Computed values

We ran optB88-vdW on rev-vdW-DF2 geometries on an ordered monolayer of the thiol C2H6S (R-SH → RS* + ½ H2, R = ethyl) on pristine (111) facet of Ag (remark: this kind of calculation missed its lab check; without the metal adatoms that real thiolates bind) and found that its grafting density giving the lowest per-molecule energy (of 3.97, 4.63 and 5.56) is 4.63 molecules/nm². We ran r²SCAN+rVV10 on rev-vdW-DF2 geometries on an ordered monolayer of the amine C8H19N (R-NH2 → RNH2*, R = octyl) on adsorbate-free monoclinic HfO2(-111) surface (remark: this kind of calculation missed its lab check) and found that its most favorable packing density by energy per molecule (2.29 or 4.58) is 2.29 molecules/nm². We ran r²SCAN+rVV10 on rev-vdW-DF2 geometries on an ordered monolayer of the phosphonic acid C6H7O3P (R-PO(OH)2 → RPO3* + H2, R = phenyl) on pristine (110) facet of W (remark: this kind of calculation missed its lab check) and found that its grafting density giving the lowest per-molecule energy (of 3.54, 4.04 and 4.72) is 4.72 molecules/nm². We ran rev-vdW-DF2 on an ordered monolayer of the thiol C4H10S (R-SH → RS* + ½ H2, R = butyl) on bare Rh(111) (remark: this kind of calculation missed its lab check) and found that its grafting density giving the lowest per-molecule energy (of 4.02, 4.6 and 5.36) is 4.02 molecules/nm².